When Sn3Ca9O2 (P-3m1, trigonal) is calculated with HSE06, the calculated E_g (direct) is 0.63 eV.
When Ni(ClO4)2 (Pa-3) is calculated with r2SCAN+U, the calculated E_g (direct) is 3.72 eV.
When WTaKSi4N8 (Pmm2, orthorhombic) is calculated with HSE06, the calculated E_g (direct) is 0.96 eV.
When SnHg2Se4 (P2_12_12_1, orthorhombic) is calculated with HSE06, the calculated E_g (direct) is 0.93 eV.